First-principles data

HSE06 hybrid DFT gives t-Na3PS4 a formation energy of -0.98 eV/atom.
r²SCAN+U gives Magnéli phase O15Ti8 a largest atomic moment of 0.53 μB, a magnetisation of 0.00 T and a lead of parallel spins over the best other order of -11 meV per magnetic atom.
r2SCAN meta-GGA predicts that LiRe2Al5 [P4/mmm] has a shear modulus of 79 GPa and a Young's modulus of 200 GPa.
the study of doping limits (r²SCAN, against HSE06's band edges) gives tetragonal Br2P2S3SeZn8 [P-4] a p-type doping limit above the valence-band top of 1.13 eV, a n-type doping limit below the conduction-band bottom of 1.10 eV and a lower doping limit of 1.10 eV.
r2SCAN meta-GGA predicts that tetragonal SbSc3Si [P4/nmm] has a volume of 22.4 Å³/atom.
DFT (PBEsol) gives a (1 0 1)-oriented surface of tetragonal Cu2MgSi2 [I4/mmm] a work function of 3.74 eV.
DFT (PBEsol) gives Zr21Si6C6N22 [P-3m1] a density of 6.48 g/cm³, an energy above competing phases of 31 meV/atom and a states at Fermi level of 0.10 per eV per atom.
r2SCAN meta-GGA predicts that trigonal N2NaSc6 [P-3m1] has a formation energy of -0.92 eV/atom.
r²SCAN+rVV10 predicts that triclinic Ag15Cd8MoSe24Si8Te8 [P1] has a bulk modulus of 43 GPa.
r2SCAN meta-GGA gives tetragonal AlCNa [P4/nmm] a bulk modulus of 81 GPa.
r2SCAN meta-GGA predicts that cubic NiZn4 [Im-3m] has a shear modulus of 49 GPa and a Young's modulus of 125 GPa.
r2SCAN meta-GGA predicts that a (11-20)-oriented surface of rhombohedral Au3BiO6 [R3m] has a surface energy of 0.63 J/m2.
HSE06, as a correction to r²SCAN+rVV10 gives a (1 1 -2)-oriented surface of monoclinic F3Pb [P2/c] an ionisation energy by HSE06 of 9.26 eV and an electron affinity by HSE06 at the most stable face of 5.84 eV.
r2SCAN meta-GGA predicts that monoclinic GeNa2Pd3Pt3Si3 [Cm] has a volume of 16.9 Å³/atom.
r2SCAN meta-GGA predicts that tetragonal Al2CoNi5 [I4/mmm] has a shear modulus of 94 GPa and a Young's modulus of 244 GPa.
r²SCAN+rVV10 predicts that trigonal GeHf2KTe2 [P-3m1] has a volume of 26.4 Å³/atom.
r2SCAN meta-GGA gives Ag14Sb12O37 [P1] a volume of 13.4 Å³/atom.
r2SCAN meta-GGA gives orthorhombic N4ZnZr6 [Cmcm] a calculated band gap of 0.00 eV.
r2SCAN meta-GGA gives Mg2Rh2Al [I4/mmm] a formation energy of -0.75 eV/atom.
r2SCAN meta-GGA predicts that orthorhombic Nb6SeSn [Pmma] has a magnetic moment of 0.00 μB/atom.
r2SCAN meta-GGA gives a (1 1 0)-oriented surface of tetragonal Ba9O17Sn4 [I-4] a surface energy of 0.66 J/m2.
the RPA on the rivals' mixture (on r²SCAN's orbitals) gives orthorhombic C3Hf2NNbSc [Pmma] an energy above the rivals' mixture by the RPA of 42 meV per atom.
r²SCAN+rVV10 predicts that rhombohedral HN2Ta [R3m] has a magnetic moment of 0.00 μB/atom.
r2SCAN meta-GGA predicts that orthorhombic IrNbSi2 [Pbam] has a density of 9.77 g/cm³, an energy above competing phases of 86 meV/atom, a cohesive energy of 6.39 eV/atom and a states at Fermi level of 0.34 per eV per atom.